First-principles data

Crystal; Symmetry; System; Method; Remark; Result; expt.
rhombohedral antimony; -; (0001) facet, t_film = 14.7 Å; PBE; -; average DOS within approximately ±0.2 eV of the Fermi level 0.119 states/eV per atom; -
indium sulfide; R-3c; (0001) facet, t_film = 5.9 Å; LDA; -; theoretical band gap 1.17 eV; bulk In2S3 (β, I41/amd): band gap 2.1 eV (indirect)
HgIn; R-3m; neutral N interstitial, 32-atom cell; LDA; doubtful; average DOS within approximately ±0.4 eV of the Fermi level 0.395 states/eV per atom; -
BiSb3Se3Te3; Cm; -; PET-OMat-S+D3(BJ) (machine-learned potential); without LO-TO splitting; highest-frequency Γ mode without LO–TO splitting 179 cm⁻¹; -
C14 ZrMn2; P63/mmc; (10-10) facet, t_film = 12.6 Å; PBEsol; -; theoretical band gap 0.00 eV; -
Ti2InC MAX phase; -; (11-20) facet, t_film = 7.8 Å; PBEsol; -; WF 3.44 eV; -
IrSn4; Ccce; (110) surface, 5.6 Å film; WC; -; average DOS within approximately ±0.2 eV of the Fermi level 0.560 states/eV per atom; -
ordered HgS0.5Te0.5; P3m1; -; PBEsol; -; "unit-cell edge length a 4.381 Å; lattice parameter c 7.203 Å; mass per unit volume 7.777 g/cc; average nearest-neighbor distance 2.620 Å; mean Hg–neighbor distance (4 nearest neighbors) 2.694 Å"; -
Ti3NbAl2C2; P3m1; neutral Ti vacancy (site 2 of 3), 32-atom supercell, referenced to the pure elements; PET-OMat-S (machine-learned potential); -; formation enthalpy 5.10 eV; -
ordered Ge0.5Si0.5O2; Pmn21; (100) facet, t_film = 4.2 Å; HSE06@PBE; -; theoretical band gap 1.94 eV; -
ordered W0.5Mo0.5O3; P4mm; substitutional Nb impurity at the Mo site, 1 out of 4; PBE; -; "unit-cell edge length a 5.360 Å; lattice parameter c 4.063 Å; average of the 5 shortest interatomic distances from the doping site 1.937 Å; per-atom volume change ΔV/V0 1.012 %"; -
In2GaP3; P3m1; Zn substituting for In (site 2 of 2), 1 in 8; LDA; doubtful: it includes the strain energy of another functional's geometry; energy of substitution 0.44 eV; -
hcp Ru; P63/mmc; (10-10) surface, 7.0 Å film; LDA; -; average DOS within approximately ±0.2 eV of the Fermi level 1.378 states/eV per atom; -
Ge2N2O; Cmc21; (010) facet, t_film = 5.8 Å; PBEsol; -; electron affinity χ 4.83 eV; -
LuYO3; C2/m; -; MACE-MPA-0+D3(BJ) (machine-learned potential); -; compression modulus 159 GPa; -
MoVS2Se2; P-6m2; I substituting for S, 1 in 8; LDA; doubtful; average DOS within approximately ±0.4 eV of the Fermi level 0.362 states/eV per atom; -